learned potential, on a structure that it relaxed and DFT didn't run on MoSBr (100) (F-43m, cubic) finished: energy of adsorption of CO from a machine-learning force field (MLFF) at the MLFF-relaxed geometry = -1.08 eV
r2SCAN meta-GGA run on half-Heusler TiNiGe (F-43m, cubic) finished: volume per atom = 14.8 Å^3/atom
HSE06 hybrid DFT run on HgF2 (Fm-3m) finished: computed energy gap = 2.90 eV
VASP (PBEsol with hybrid band edges) run on Si, doped with 10^19.4 cm⁻³ B, grown at 1000 °C (remark: an upper limit) finished: log10 of the number of compensating elementary charges per cm³ = 12
VASP (PBE) run on Bi impurity in Rh at 400 °C and −0.5 GPa (remark: positive pressure is hydrostatic tension) finished: exchange barrier E_ex = 0.560 eV, solute relaxation volume = 9.51 Å^3, effective attempt frequency = 2.08 THz, log10 of the solute diffusion coefficient in cm²/s = -21.78
r2SCAN meta-GGA run on Ac3Mg3Ni2Zn intermetallic (P-62m, hexagonal), (21-30) facet, spin polarisation off finished: specific surface energy = 0.85 J m-2
r2SCAN meta-GGA run on barium platinum silicide BaPtSi (P2_13, cubic), (110) facet finished: specific surface energy = 0.91 J m-2
RPBE run on thorium technetium ruthenium phosphide ThTcRuP2 (I-4m2, tetragonal), (001) facet (remark: on the Th side of (001), nearest to P and Th) finished: RPBE energy barrier for N2 dissociation from the molecularly adsorbed state = 0.46 eV, RPBE transition-state energy for N2 dissociation = -0.11 eV, dissociative chemisorption energy of N2 with fragments on neighbouring sites at the RPBE level = -1.70 eV